Relaxed structures from a DFT study of Si2Cl6 adsorbed on Si(111), with one Cl on each top Si atom

They can include metastable forms and reference structures, such as a clean host or a free molecule. Learned potentials proposed many of the starting structures, and made any amorphous part.

A slab (Cl15H9Si56), relaxed in r2SCAN+rVV10 with the first 27 atoms held:
80
Lattice="11.531 0 0 -5.7655 9.9862 0 0 0 32" pbc="T T F"
H 1.921 1.11 5
H 5.765 1.11 5
H 9.609 1.11 5
H 0 4.439 5
H 3.843 4.439 5
H 7.687 4.439 5
H -1.922 7.767 5
H 1.921 7.767 5
H 5.765 7.767 5
Si 1.922 1.11 6.495
Si 5.766 1.11 6.495
Si 9.609 1.11 6.495
Si 0 4.438 6.495
Si 3.844 4.438 6.495
Si 7.687 4.438 6.495
Si -1.922 7.767 6.495
Si 1.922 7.767 6.495
Si 5.766 7.767 6.495
Si 0 0 7.28
Si 3.844 0 7.28
Si 7.687 0 7.28
Si -1.922 3.329 7.28
Si 1.922 3.329 7.28
Si 5.766 3.329 7.28
Si -3.844 6.657 7.28
Si 0 6.657 7.28
Si 3.844 6.657 7.28
Si 0.001 0 9.628
Si 3.843 0 9.628
Si -1.921 3.328 9.629
Si 1.922 3.328 9.628
Si 5.766 3.328 9.629
Si -3.843 6.657 9.629
Si 0.001 6.657 9.628
Si 3.845 6.656 9.628
Si 1.922 9.985 9.628
Si 0.001 2.218 10.417
Si 3.844 2.218 10.416
Si 7.689 2.217 10.414
Si -1.92 5.547 10.414
Si 1.923 5.546 10.413
Si 5.767 5.546 10.415
Si -3.843 8.876 10.417
Si -0.001 8.877 10.413
Si 3.845 8.876 10.413
Si 0 2.218 12.773
Si 3.844 2.219 12.772
Si 7.688 2.216 12.769
Si -1.919 5.548 12.769
Si 1.923 5.547 12.767
Si 5.767 5.546 12.77
Si -3.844 8.875 12.773
Si -0.003 8.877 12.767
Si 3.845 8.875 12.767
Si 1.923 1.108 13.544
Si 5.766 1.109 13.543
Si 9.61 1.106 13.542
Si 0.003 4.438 13.541
Si 3.845 4.438 13.541
Si 7.691 4.435 13.533
Si -1.921 7.766 13.543
Si 1.92 7.767 13.529
Si 5.765 7.764 13.542
Cl 1.923 1.108 15.606
Cl 5.769 1.111 15.605
Cl 9.61 1.099 15.605
Cl 0.007 4.441 15.605
Cl 3.845 4.445 15.603
Cl 7.708 4.426 15.596
Cl -1.921 7.762 15.605
Cl 1.917 7.769 15.589
Cl 5.759 7.757 15.604
Cl 6.038 5.34 18.486
Cl 1.937 5.804 18.587
Cl 3.631 8.672 18.611
Si 3.148 7.013 19.688
Si 5.098 5.857 20.214
Cl 4.628 4.181 21.266
Cl 6.315 7.049 21.324
Cl 2.193 7.562 21.397

A slab (Cl15H9Si56), relaxed in r2SCAN+rVV10 with the first 27 atoms held:
80
Lattice="11.531 0 0 -5.7655 9.9862 0 0 0 32" pbc="T T F"
H 1.921 1.11 5
H 5.765 1.11 5
H 9.609 1.11 5
H 0 4.439 5
H 3.843 4.439 5
H 7.687 4.439 5
H -1.922 7.767 5
H 1.921 7.767 5
H 5.765 7.767 5
Si 1.922 1.11 6.495
Si 5.766 1.11 6.495
Si 9.609 1.11 6.495
Si 0 4.438 6.495
Si 3.844 4.438 6.495
Si 7.687 4.438 6.495
Si -1.922 7.767 6.495
Si 1.922 7.767 6.495
Si 5.766 7.767 6.495
Si 0 0 7.28
Si 3.844 0 7.28
Si 7.687 0 7.28
Si -1.922 3.329 7.28
Si 1.922 3.329 7.28
Si 5.766 3.329 7.28
Si -3.844 6.657 7.28
Si 0 6.657 7.28
Si 3.844 6.657 7.28
Si 0.001 0 9.629
Si 3.844 -0.001 9.629
Si 7.688 -0.001 9.628
Si -1.921 3.329 9.628
Si 1.921 3.329 9.628
Si 5.766 3.329 9.628
Si -3.843 6.657 9.629
Si 0.001 6.656 9.628
Si 3.845 6.658 9.628
Si 0.001 2.219 10.416
Si 3.843 2.219 10.413
Si 7.688 2.219 10.413
Si -1.921 5.547 10.416
Si 1.924 5.548 10.415
Si 5.767 5.548 10.416
Si -3.843 8.876 10.417
Si 0.001 8.874 10.413
Si 3.845 8.876 10.416
Si 0 2.218 12.771
Si 3.842 2.219 12.767
Si 7.688 2.219 12.767
Si -1.922 5.547 12.771
Si 1.925 5.549 12.77
Si 5.767 5.548 12.772
Si -3.843 8.876 12.774
Si 0 8.874 12.767
Si 3.845 8.877 12.772
Si 1.923 1.11 13.543
Si 5.764 1.107 13.528
Si 9.609 1.11 13.542
Si 0.004 4.439 13.535
Si 3.846 4.437 13.542
Si 7.688 4.436 13.542
Si -1.92 7.766 13.544
Si 1.923 7.768 13.542
Si 5.767 7.766 13.544
Cl 1.923 1.113 15.605
Cl 5.762 1.104 15.588
Cl 9.603 1.116 15.604
Cl 0.018 4.446 15.599
Cl 3.85 4.433 15.605
Cl 7.69 4.427 15.604
Cl -1.917 7.762 15.606
Cl 1.923 7.772 15.605
Cl 5.767 7.766 15.606
Cl -1.678 3.496 18.492
Cl 7.449 0.164 18.605
Cl 5.753 3.032 18.596
Si 6.966 1.817 19.69
Si 8.915 2.972 20.219
Cl 10.134 1.778 21.326
Cl 8.444 4.644 21.275
Cl 6.012 1.259 21.397

A slab (Cl15H9Si56), relaxed in r2SCAN+rVV10 with the first 27 atoms held:
80
Lattice="11.531 0 0 -5.7655 9.9862 0 0 0 32" pbc="T T F"
H 1.921 1.11 5
H 5.765 1.11 5
H 9.609 1.11 5
H 0 4.439 5
H 3.843 4.439 5
H 7.687 4.439 5
H -1.922 7.767 5
H 1.921 7.767 5
H 5.765 7.767 5
Si 1.922 1.11 6.495
Si 5.766 1.11 6.495
Si 9.609 1.11 6.495
Si 0 4.438 6.495
Si 3.844 4.438 6.495
Si 7.687 4.438 6.495
Si -1.922 7.767 6.495
Si 1.922 7.767 6.495
Si 5.766 7.767 6.495
Si 0 0 7.28
Si 3.844 0 7.28
Si 7.687 0 7.28
Si -1.922 3.329 7.28
Si 1.922 3.329 7.28
Si 5.766 3.329 7.28
Si -3.844 6.657 7.28
Si 0 6.657 7.28
Si 3.844 6.657 7.28
Si 7.688 -0.001 9.629
Si -1.922 3.328 9.629
Si 1.921 3.328 9.629
Si 5.766 3.328 9.629
Si -3.844 6.657 9.629
Si 0.001 6.657 9.628
Si 3.844 6.657 9.629
Si -1.922 9.985 9.629
Si 5.765 9.985 9.629
Si 0 2.218 10.416
Si 3.844 2.218 10.414
Si 7.688 2.218 10.415
Si -1.92 5.548 10.413
Si 1.923 5.547 10.415
Si 5.766 5.547 10.415
Si -3.844 8.876 10.415
Si 0.001 8.876 10.415
Si 3.844 8.876 10.419
Si -0.001 2.217 12.772
Si 3.843 2.217 12.769
Si 7.687 2.218 12.769
Si -1.92 5.548 12.768
Si 1.923 5.547 12.771
Si 5.765 5.546 12.769
Si -3.845 8.875 12.771
Si 0.001 8.876 12.771
Si 3.844 8.876 12.776
Si 1.922 1.108 13.542
Si 5.765 1.109 13.539
Si 9.608 1.11 13.545
Si 0.001 4.436 13.539
Si 3.844 4.435 13.54
Si 7.69 4.438 13.535
Si -1.921 7.767 13.538
Si 1.922 7.765 13.544
Si 5.766 7.764 13.545
Cl 1.922 1.107 15.604
Cl 5.763 1.112 15.601
Cl 9.603 1.116 15.608
Cl 0.003 4.433 15.601
Cl 3.849 4.43 15.601
Cl 7.696 4.441 15.595
Cl -1.923 7.77 15.601
Cl 1.92 7.763 15.607
Cl 5.772 7.755 15.608
Cl -1.716 5.675 18.498
Cl 7.322 2.385 18.626
Cl 5.708 5.298 18.597
Si 6.887 4.059 19.699
Si -2.66 5.156 20.224
Cl -1.471 3.911 21.306
Cl -3.076 6.826 21.307
Cl 5.919 3.541 21.41
